When Ag2In2GeS6 (space group Cc, no. 9) ([010], [001] shear strain component = +1.12%) is calculated with GGA-PBEsol, the electron band mass is 0.18 m₀.

We ran GGA-PBEsol on scandium aluminum nitride (ScAl5N6) (space group C2/m, no. 12) (under uniaxial strain of -1% in the [010] direction) (remark: doubtful) and found that its electron band mass is 0.46 m₀.

We ran GGA-PBE on hafnium oxide (Hf8O13) (space group R-3, no. 148) (-0.8% (10-10) biaxial strain) (remark: doubtful) and found that its electron band mass is 0.64 m₀.

We ran r²SCAN on ordered WS0.5Se1.5 (space group Pmn21, no. 31) (-1.5% (001) biaxial strain) (remark: doubtful) and found that its electron band mass is 0.42 m₀.

When magnesium hafnium titanium oxide (MgHfTiO5) (space group Amm2, no. 38) is calculated with AM05 (remark: doubtful), the electron band mass is 2.92 m₀.

We ran r2SCAN+rVV10 on Rb2CaH2Cl2 (space group P4/mmm) and found that its electron band mass is 0.90 m₀.

When rutile GeO2 (space group P42/mnm) (-1.6% uniaxial strain along [100]) is calculated with GLLB-SC, the electron band mass is 0.26 m₀.

When a sheet of MoSSe (+1.5% uniaxial strain in its plane, at right angles to a shortest lattice vector, other dimensions held) is calculated with GGA-PBE, the electron band mass is 0.49 m₀.

When Ag4FCl3 (space group P4/mmm, no. 123) (-1% (110) biaxial strain) is calculated with GGA-PBEsol, the electron band mass is 0.28 m₀.

We ran r²SCAN on ordered Mo0.5W0.5O3 (space group Amm2, no. 38) and found that its electron band mass is 0.44 m₀.

When SrTiO3 (space group P63/mmc) (+3.6% biaxial strain in the (0001) plane, other dimensions held) is calculated with r2SCAN+D3(BJ), the electron band mass is 0.73 m₀. Experimentally, SrTiO3 (Pm-3m) has an electron mass of 1.3 m_e (density-of-states, degenerate n-type, Schottky barrier tunnelling).

We ran r²SCAN on MgZnPI (space group P3m1, no. 156) (P = 8 GPa) and found that its electron band mass is 0.22 m₀.

When ordered Na0.75Li0.25S (space group P-3m1, no. 164) (+1.2% (0001) biaxial strain) is calculated with GGA-PBE, the electron band mass is 0.68 m₀.

When CuScHfTiO6 (space group R3) is calculated with r²SCAN (remark: doubtful), the electron band mass is 3.06 m₀.

When GeSi2O6 (space group C222, no. 21) (under uniaxial strain of -1% in the [100] direction) is calculated with r²SCAN, the electron band mass is 0.53 m₀.

We ran GGA-PBEsol on 8H-SiC and found that its electron band mass is 0.38 m₀. Measurements on SiC (phase not stated) find an electron mass of 0.6 m_e (mean value).

We ran r2SCAN+rVV10 on ordered AlIn0.5Ga0.5S3 (space group R3, no. 146) and found that its electron band mass is 0.18 m₀.

We ran GGA-PBE on Ba3SnTi2O9 (space group P4/mmm) (+0.8% uniaxial strain along [001]) and found that its electron band mass is 0.66 m₀.

We ran GGA-PBEsol on ordered Hg0.5Zn0.5S (space group P2, no. 3) (under uniaxial strain of +1.2% in the [001] direction) and found that its electron band mass is 0.13 m₀.

When Mg5S3Se2 (space group I-4m2) is calculated with r²SCAN, the electron band mass is 0.25 m₀.

We ran GGA-PBE on Zr3Si3N8 (space group R3, no. 146) and found that its electron band mass is 1.09 m₀.

When calcium copper fluoride (CaCuF4) (space group I4/mcm, no. 140) (constrained to the CaFeF4 lattice) is calculated with GGA-PBEsol, the electron band mass is 2.67 m₀.

When indium niobium oxide (InNbO4) (space group Cmmm, no. 65) is calculated with GGA-PBE, the electron band mass is 0.65 m₀.

When gallium aluminum oxide (GaAlO3) (space group Cm, no. 8) is calculated with GGA-PBEsol, the electron band mass is 0.31 m₀.